First-principles data

Within HSE, Mg_In in zinc blende AsIn (space group F4̄3m) (with the pure elements as reservoirs) (remark: not checked against measurements) is found to have a defect formation energy at mid-gap of 0.12 eV, a most stable charge state with the Fermi level at midgap of -1 e and an E_f(q = -1, EF = E_VBM) of 0.34 eV. Asᵢ in rhombohedral MoS₂ (with the pure elements as reservoirs) was studied in HSE (remark: a lower state may be missing; not checked against measurements), where its defect formation energy at mid-gap equals 4.26 eV, its most stable charge state with the Fermi level at midgap equals -1 e, its E_f(q = +3, EF = E_VBM) equals 3.34 eV, its E_f(q = +2, EF = E_VBM) equals 3.56 eV, its E_f(q = +1, EF = E_VBM) equals 3.90 eV and its E_f(q = -1, EF = E_VBM) equals 4.93 eV. Within r2SCAN with HSE06 band edges, Cd_Cu in cuprite Cu₂O (with the pure elements as reservoirs) (remark: not converged with the cell's size; not checked against measurements) is found to have a defect formation energy at mid-gap of 0.40 eV and a most stable charge state with the Fermi level at midgap of 1 e. Within HSE, Znᵢ in orthorhombic N₅Ta₃ (with the pure elements as reservoirs) (remark: a lower state may be missing; not checked against measurements) is found to have a defect formation energy at mid-gap of -0.37 eV, a most stable charge state with the Fermi level at midgap of 2 e and an E_f(q = +2, EF = E_VBM) of -2.65 eV. Pt on Ge's site in GeSi3 (space group P-4m2) (an ordered alloy, with the pure elements as reservoirs) was studied in HSE (remark: a hybrid suits this metal reservoir poorly; not checked against measurements), where its defect formation energy at mid-gap equals 0.21 eV, its most stable charge state with the Fermi level at midgap equals 0.00 e, its E_f(q = +1, EF = E_VBM) equals 0.07 eV, its E_f(q = 0, EF = E_VBM) equals 0.21 eV and its E_f(q = -1, EF = E_VBM) equals 1.05 eV. O_Ge in zinc blende Ge₀.₅Si₀.₅ (with the pure elements as reservoirs) was studied in r2SCAN with HSE06 band edges (remark: not checked against measurements), where its defect formation energy at mid-gap equals -0.51 eV and its most stable charge state with the Fermi level at midgap equals 0.00 e. Within HSE, C on Se's site in Ge4Se3S (space group P-1) (an ordered alloy, on the 2i site with 3 Ge neighbours at a mean 2.57 Å, with the pure elements as reservoirs) (remark: not checked against measurements) is found to have a defect formation energy at mid-gap of 3.28 eV, a most stable charge state with the Fermi level at midgap of -2 e, an E_f(q = 0, EF = E_VBM) of 4.08 eV, an E_f(q = -1, EF = E_VBM) of 4.31 eV and an E_f(q = -2, EF = E_VBM) of 4.76 eV. Br_O in rutile O₂Ti (space group P4₂/mnm) (with the pure elements as reservoirs) was studied in rev-vdW-DF2 with HSE06 band edges (remark: not converged with the cell's size; not checked against measurements), where its defect formation energy at mid-gap equals 4.39 eV and its most stable charge state with the Fermi level at midgap equals 1 e. Ta_Al in ordered In₀.₇₅Al₀.₂₅As (space group P4̄3m) (an ordered alloy, with the pure elements as reservoirs) was studied in r2SCAN+rVV10 with HSE06 band edges (remark: not checked against measurements), where its defect formation energy at mid-gap equals 2.12 eV and its most stable charge state with the Fermi level at midgap equals 2 e. Mg on Ga's site in alpha-Ga2O3 (space group R-3c) (with the pure elements as reservoirs) was studied in HSE (remark: not checked against measurements), where its defect formation energy at mid-gap equals -0.66 eV, its most stable charge state with the Fermi level at midgap equals -1 e, its E_f(q = +1, EF = E_VBM) equals -0.04 eV and its E_f(q = -1, EF = E_VBM) equals 1.66 eV. Cᵢ in rhombohedral Sb₂Te₃ (with the pure elements as reservoirs) was studied in HSE (remark: an unsure finite-size correction; a lower state may be missing; not checked against measurements), where its defect formation energy at mid-gap equals 3.34 eV, its most stable charge state with the Fermi level at midgap equals -2 e and its E_f(q = -2, EF = E_VBM) equals 3.77 eV. As_N in h-BN (space group P6₃/mmc) (with the pure elements as reservoirs) was studied in r2SCAN+rVV10 with HSE06 band edges (remark: not converged with the cell's size; not checked against measurements), where its defect formation energy at mid-gap equals 6.77 eV and its most stable charge state with the Fermi level at midgap equals 0.00 e. Fe_Al in ordered Sc₀.₁₂₅Al₀.₈₇₅N (space group Cm) (an ordered alloy, on the 2a site with 4 N neighbours at a mean 1.91 Å, with the pure elements as reservoirs) was studied in r2SCAN with HSE06 band edges (remark: not checked against measurements), where its defect formation energy at mid-gap equals 3.34 eV and its most stable charge state with the Fermi level at midgap equals 0.00 e. Fᵢ in normal spinel Al₂MgO₄ (with the pure elements as reservoirs) was studied in rev-vdW-DF2 with HSE06 band edges (remark: a lower state may be missing; not checked against measurements), where its defect formation energy at mid-gap equals 0.42 eV and its most stable charge state with the Fermi level at midgap equals -1 e. Bi on Zr's site in HfZrO4 (space group P-1) (an ordered alloy, with the pure elements as reservoirs) was studied in r2SCAN with HSE06 band edges (remark: not checked against measurements), where its defect formation energy at mid-gap equals 8.28 eV and its most stable charge state with the Fermi level at midgap equals -1 e. Within rev-vdW-DF2 with HSE06 band edges, Tiᵢ in ceria (CeO₂) (with the pure elements as reservoirs) (remark: a lower state may be missing; not checked against measurements) is found to have a defect formation energy at mid-gap of -2.72 eV and a most stable charge state with the Fermi level at midgap of 4 e. Cl on O's site in tetragonal BaTiO3 (space group P4mm) (on the 1b site with 2 Ti neighbours at a mean 2.05 Å, with the pure elements as reservoirs) was studied in rev-vdW-DF2 with HSE06 band edges (remark: the perfect host is probably unstable at 0 K; not checked against measurements), where its defect formation energy at mid-gap equals 1.92 eV and its most stable charge state with the Fermi level at midgap equals 1 e. Within HSE, Zr_Y in YAG (Al₅O₁₂Y₃) (space group Ia3̄d) (with the pure elements as reservoirs) (remark: a hybrid suits this metal reservoir poorly; not checked against measurements) is found to have a defect formation energy at mid-gap of 0.41 eV, a most stable charge state with the Fermi level at midgap of 1 e, an E_f(q = +1, EF = E_VBM) of -2.74 eV, an E_f(q = 0, EF = E_VBM) of 2.21 eV and an E_f(q = -1, EF = E_VBM) of 8.45 eV. Gd_Si in sinoite (N₂OSi₂) (with the pure elements as reservoirs) was studied in rev-vdW-DF2 with HSE06 band edges (remark: not converged with the cell's size; the guest's 4f shell is frozen; not checked against measurements), where its defect formation energy at mid-gap equals 1.58 eV and its most stable charge state with the Fermi level at midgap equals -1 e. Within HSE, F_C in 4H-CSi (on the 2b site with 4 Si neighbours at a mean 1.88 Å, with the pure elements as reservoirs) (remark: not checked against measurements) is found to have a defect formation energy at mid-gap of 1.32 eV, a most stable charge state with the Fermi level at midgap of 1 e, an E_f(q = +3, EF = E_VBM) of -2.69 eV, an E_f(q = +1, EF = E_VBM) of -0.25 eV, an E_f(q = 0, EF = E_VBM) of 2.47 eV and an E_f(q = -1, EF = E_VBM) of 5.46 eV. Within r2SCAN with HSE06 band edges, Fᵢ in O₃W (space group P2₁/c) (with the pure elements as reservoirs) (remark: a lower state may be missing; not checked against measurements) is found to have a defect formation energy at mid-gap of -0.37 eV and a most stable charge state with the Fermi level at midgap of 2 e. Within r2SCAN with HSE06 band edges, interstitial Ag in wurtzite ZnO (space group P63mc) (with the pure elements as reservoirs) (remark: a lower state may be missing; not checked against measurements) is found to have a defect formation energy at mid-gap of 2.97 eV and a most stable charge state with the Fermi level at midgap of 1 e. Within r2SCAN with HSE06 band edges, interstitial F in diamond-cubic Ge (space group Fd-3m) (with the pure elements as reservoirs) (remark: an unsure finite-size correction; a lower state may be missing; not checked against measurements) is found to have a defect formation energy at mid-gap of -2.00 eV and a most stable charge state with the Fermi level at midgap of -1 e. Within rev-vdW-DF2 with HSE06 band edges, O_N in β-N₄Si₃ (space group P6₃/m) (on the 2c site with 3 Si neighbours at a mean 1.73 Å, with the pure elements as reservoirs) (remark: not checked against measurements) is found to have a defect formation energy at mid-gap of -0.97 eV and a most stable charge state with the Fermi level at midgap of 1 e. Within rev-vdW-DF2 with HSE06 band edges, In_Ge in rhombohedral GeTe (with the pure elements as reservoirs) (remark: not checked against measurements) is found to have a defect formation energy at mid-gap of -0.17 eV and a most stable charge state with the Fermi level at midgap of -1 e. Within r2SCAN with HSE06 band edges, Se_Si in FeSi-type RuSi (with the pure elements as reservoirs) (remark: an unsure finite-size correction; not checked against measurements) is found to have a defect formation energy at mid-gap of 2.59 eV and a most stable charge state with the Fermi level at midgap of 2 e. Within HSE, Cᵢ in CuAu-ordered Ga₀.₅Al₀.₅As (space group P4̄m2) (an ordered alloy, with the pure elements as reservoirs) (remark: a lower state may be missing; not checked against measurements) is found to have a defect formation energy at mid-gap of 4.61 eV, a most stable charge state with the Fermi level at midgap of 0.00 e, an E_f(q = +1, EF = E_VBM) of 4.18 eV, an E_f(q = 0, EF = E_VBM) of 4.61 eV, an E_f(q = -1, EF = E_VBM) of 5.84 eV and an E_f(q = -2, EF = E_VBM) of 7.29 eV. Sb_S in 2H-S₂W (space group P6₃/mmc) (with the pure elements as reservoirs) was studied in r2SCAN+rVV10 with HSE06 band edges (remark: not converged with the cell's size; not checked against measurements), where its defect formation energy at mid-gap equals 2.36 eV and its most stable charge state with the Fermi level at midgap equals -1 e. Within rev-vdW-DF2 with HSE06 band edges, Zn_Nb in ferroelectric LiNbO₃ (with the pure elements as reservoirs) (remark: not checked against measurements) is found to have a defect formation energy at mid-gap of 7.45 eV and a most stable charge state with the Fermi level at midgap of -3 e. Within rev-vdW-DF2 with HSE06 band edges, Clᵢ in CN₄Si₂ (space group Aea2) (with the pure elements as reservoirs) (remark: a lower state may be missing; not checked against measurements) is found to have a defect formation energy at mid-gap of 0.29 eV and a most stable charge state with the Fermi level at midgap of -1 e. Sb_W in 2H-Se₂W (space group P6₃/mmc) (with the pure elements as reservoirs) was studied in HSE (remark: a hybrid suits this metal reservoir poorly; not checked against measurements), where its defect formation energy at mid-gap equals 4.62 eV, its most stable charge state with the Fermi level at midgap equals -1 e, its E_f(q = 0, EF = E_VBM) equals 4.84 eV, its E_f(q = -1, EF = E_VBM) equals 5.38 eV and its E_f(q = -2, EF = E_VBM) equals 6.81 eV. Within HSE, Au_Zn in inverse spinel O₄SnZn₂ (space group P4₁22) (on the 4c site with 4 O neighbours at a mean 1.99 Å, with the pure elements as reservoirs) (remark: not checked against measurements) is found to have a defect formation energy at mid-gap of 5.34 eV, a most stable charge state with the Fermi level at midgap of 0.00 e, an E_f(q = +3, EF = E_VBM) of 3.28 eV, an E_f(q = +1, EF = E_VBM) of 4.53 eV, an E_f(q = 0, EF = E_VBM) of 5.34 eV and an E_f(q = -1, EF = E_VBM) of 7.40 eV.